First-principles data

r²SCAN predicts that an O atom (bonded to 1 In, 1 Ga and 2 Zn at 1.86 to 2.25 Å) in InGaZnO4 in a low-density amorphous state at 5.53 g/cm³ (pristine, quenched model 6) (remark: such values missed their lab check; a learned potential made the glass; the sign means little, as η is near 1) has a ¹⁷O C_Q of 3.08 MHz and a ηQ of 0.97.